DFT results

We ran r²SCAN on Ra2SrMoO6 (I4/m, #87) (substrate: MgO(001)) and found that its misfit strain for the best simple lattice match to MgO(001) is 2.8 %, its lattice mismatch strain on MgO(001) (best symmetry-preserving match) is 2.8 %, its in-plane strain for the best simple symmetry-conserving match to (001)-oriented MgO is 2.8 % and its minimum matching area on MgO(001) within 2% lattice mismatch is 150 Å². When ordered ZnTe0.8S0.2 (I-4m2, #119) (substrate: MgO(001)) is calculated with r2SCAN+rVV10, the misfit strain for the best simple lattice match to MgO(001) is 0.4 %, the lattice mismatch strain on MgO(001) (best symmetry-preserving match) is 0.4 % and the minimum matching area on MgO(001) within 2% lattice mismatch is 18 Å².